transition-state theory on rev-vdW-DF2//r²SCAN+rVV10 (no better than guessing on published processes) gives the initial uptake of tricarbonyl(2,3-dimethylbutadiene)ruthenium with no inhibitor on Si0.5Ge0.5(100)-(2×1), with one H on each dimer atom versus methylated amorphous SiO2 (a model of SiOCH), with 2.8 Si-CH3 and 1.4 OH per nm² (precursor at 10 Pa) (remark: this method missed its lab check on sticking probabilities; first steps on ideal surfaces, not a film's selectivity; one patch of a glass that a learned potential made; the slab may have a lower form; this approach missed its lab check on selectivity; uptake on H-terminated SiGe may be too low; uptake on SiOCH may be too low) a log10 of the uptake rate on H-terminated SiGe over that on SiOCH (150 °C) of -2.0.